BaSrTi2O6 (space group Amm2), +0.75% uniaxial strain along [001] by DFT (LDA) -> calculated bandgap 1.73 eV [measured: Ba0.5Sr0.5TiO3 (alloy, Pm-3m): optical gap 3.96 eV (film)]
cadmium lead oxide CdPbO₂ (space group P4mm, tetragonal), 3 GPa by HSE06@PBE -> calculated bandgap 2.09 eV
lithium bismuth chloride LiBiCl₆ (space group R3̄, rhombohedral), uniaxially strained by +1% along [0001] by HSE06+D3(BJ) -> calculated bandgap 1.81 eV
orthorhombic germanium monosulfide (space group Pnma, orthorhombic) by DFT-r2SCAN -> calculated bandgap 1.51 eV [measured: band gap 1.6 eV]